Computed values

DyLu3Hg4 (space group Im-3m) / Meep, on r2SCAN / photomask dense-line image contrast: 93.9 % / mask's best-focus shift between two pitches: 8.9 nm
rhombohedral Ca₃La₆BiP₂S₆ (space group No. 148) / Meep, on r2SCAN / photomask dense-line image contrast: 97.7 % / mask's best-focus shift between two pitches: 5.5 nm
hexagonal ReOsB₄ (space group No. 187) / Meep, on r2SCAN / photomask dense-line image contrast: 96.3 % / mask's best-focus shift between two pitches: 5.4 nm
tetragonal Rh₅AgIn₄ (space group No. 83) / Meep, on r2SCAN / photomask dense-line image contrast: 99.3 % / mask's best-focus shift between two pitches: 6.7 nm
tetragonal Hg₂ZnIn₆P₅S₄ (space group No. 119) / Meep, on r2SCAN+rVV10 / photomask dense-line image contrast: 94.3 % / mask's best-focus shift between two pitches: 7.5 nm
tetragonal ZrSnS (space group No. 129) / Meep, on r2SCAN+rVV10 / photomask dense-line image contrast: 92.2 % / mask's best-focus shift between two pitches: 9.2 nm
trigonal Re₂AgB₃ (space group No. 164) / Meep, on r2SCAN+rVV10 / photomask dense-line image contrast: 95.4 % / mask's best-focus shift between two pitches: 6.2 nm
trigonal Rh₁₃Ag₃In₁₄ (space group No. 164) / Meep, on r2SCAN / photomask dense-line image contrast: 97.8 % / mask's best-focus shift between two pitches: 5.4 nm